{"formula": "Co4InSc5", "sg": "P4/mmm", "xc": "r2SCAN", "magnetic moment per atom [μ_B/atom]": 0.2}